Computed values

crystal	space group	case	functional	remark	surface energy [J/m2]
Mn3Cs2S4(001)	Ibam	-	r2SCAN meta-GGA	-	0.29
BeB2N2(120)	Pnnm	-	r2SCAN meta-GGA	perhaps lowered by a distortion	0.46
Co5Mo4LiGe5(120)	I-4	without spin polarization	r2SCAN+rVV10	-	2.67
NO2(100)	P2_1/m	-	r2SCAN+rVV10	-	0.14